NaO6SiSrTa (F-43m, No. 216); r2SCAN meta-GGA; hole self-trapping energy 0.32 eV; depth of the self-trapped hole's level 1.16 eV
calcite-type AlBO3 (R-3c); r2SCAN meta-GGA; hole self-trapping energy 0.62 eV; depth of the self-trapped hole's level 1.92 eV